Computed values

Compound & Symmetry & System & Theory & Remark & Result \\
\hline
Cd2Zn3Se5 & R3m & - & hybrid DFT (HSE06) & - & cell parameter a 4.147 angstrom; unit-cell edge length c 51.20 angstrom \\
Si3Ge2Sn & Pm, monoclinic & point defect In_Si (site 5 of 6), site fraction 1/12 & hybrid DFT (HSE06) & - & calculated largest eigenvalue gap in the neighborhood of the Fermi level 0.302 eV; calculated energy separation between the highest filled and lowest empty states 0.000 eV \\
Y2Cu6Al & P-3m1, trigonal & - & DFT (PBEsol) & - & formation energy from the elements -0.24 eV/atom \\
PtAg(10-11) surface & R-3m, rhombohedral & 9.6 Å thick & hybrid DFT (HSE06) & doubtful: it includes the strain energy of another functional's geometry & surface energy σ 1.24 J/m2 \\
Fr3KBr4 & Cmmm, orthorhombic & - & hybrid DFT (HSE06) & - & cell parameter a 10.37 angstrom; b lattice parameter 14.61 angstrom; unit-cell edge length c 5.157 angstrom; ρ_calc 4.371 g/cm^3; average distance from each atom to its closest neighbor 3.577 angstrom; average bond length from Br to its 6 closest atoms 3.657 angstrom \\
MgCd4S2Se3 & Cm, monoclinic & point defect N_S (next to 4 Cd), site fraction 1/6 & hybrid DFT (HSE06) & - & calculated largest eigenvalue gap in the neighborhood of the Fermi level 1.570 eV; calculated energy separation between the highest filled and lowest empty states 0.000 eV \\
Ca2IrSi & R3m & - & HISS & - & mean density of states in a window of roughly ±0.4 eV centred on E_F 0.578 states/eV per atom \\
La5Si2O12 & C2/m, monoclinic & - & DFT (PBEsol) & - & Debye temperature (elastic) 426.2 K \\